Computed values

intermetallic Ta3MoW4 (space group #123) was studied in LAK, where its density of states within about 0.2 eV of the Fermi energy equals 0.540 states/eV per atom. Within TASK, Pb3SeSn2Te4 (space group #107) is found to have a computed energy band gap of 0.83 eV.